First-principles data

[DFT-r2SCAN] RbLiPbF6 [P312]: electron effective mass = 1.17 electron masses
[DFT-PBEsol] Ta3Si5Ge [C2, No. 5]: volume = 15 Å³ per atom
[DFT-HSE06] Mo4Rh8Co3Ni [Cm, No. 8]: magnetic moment = 0.4 μB per atom
[DFT-r2SCAN] MgCd6S3Se4 [R3m, No. 160]: volume = 21 Å³ per atom